Computed values

Cu₃TaTe₃S (space group R3m, #160)
functional: r2SCAN+rVV10
energy offset between the first and second valence bands: 0.17 eV

BiSb3S6 (space group P21/m)
functional: r2SCAN+rVV10
energy offset between the first and second valence bands: 0.17 eV

BaPtH₄ (space group Immm, #71)
functional: r2SCAN
energy offset between the first and second valence bands: 0.13 eV

NaLi₃Zr₂S₆ (space group C2/m, #12)
functional: r2SCAN
energy offset between the first and second valence bands: 0.01 eV

MgAs₂Se₄ (space group C2/m, #12)
functional: r2SCAN
energy offset between the first and second valence bands: 0.28 eV

Ca3SbP (space group C2/m)
functional: r2SCAN+rVV10
energy offset between the first and second valence bands: 0.63 eV

CsAg₂CuS₂ (space group C2/m, #12)
functional: r2SCAN+rVV10
energy offset between the first and second valence bands: 0.06 eV

Li₂BaGeTeS₃ (space group Cm, #8)
functional: r2SCAN+rVV10
energy offset between the first and second valence bands: 0.42 eV